Computed values

## zinc blende silicon carbide, scandium-on-silicon substitution (Sc_Si), in the q = -1 charge state
DFT-PBEsol results
remark: from a small supercell, whose images affect the defect strongly
Sc self-force constant (same in all directions): 20.0 eV/Å²